Simulation summary

With SevenNet-l3i5 (machine-learned potential), we obtain for Nb₂CoRh [C2/m] an atomic volume of 15.3 Å^3/atom.
Calculations on a P dopant on a Te site (site 3 of 4) in Cd₃Hg₃S₂Te₄ [Pm] (1 out of 8) with MACE-MPA-0 (machine-learned potential) yield an energy of substitution of 0.92 eV.
With r²SCAN+D3(BJ), we obtain for a sheet of NbW2MoS8 [Pm] (1 layer) a near-Fermi-level density of states (DOS, window half-width ≈ 0.2 eV) of 0.273 states/eV per atom.
Calculations on LaBrI₂ [Cmcm] with rMS-RPBEl yield a theoretical minimum direct band gap of 2.781 eV.